DFT results

W native oxide, modeled as a-WO<sub>3</sub> with 4.1 OH/nm², reaction C6H11* + H2 → C6H12 + H* at a full inhibitor layer of 3-hexyne (bound by hexyne + H* → C6H11*; 2.7 per nm²), A = 1.46 nm² per cell by ωB97M-V//r²SCAN+rVV10 (remark: r2SCAN+rVV10 missed its lab check on layers' densities and losses; an approximate top, which may be no true saddle; one patch of a glass that a learned potential made) → ΔE‡ relative to the separated reactants 2.58 eV